Calculated properties

| Compound | Method | Energy relative to the initial configuration [eV] |
|---|---|---|
| Si: the Si(001) surface with 1 C, 1 Si, 1 Sn and 2 H added, structure c4a439 | PBEsol | -0.01 |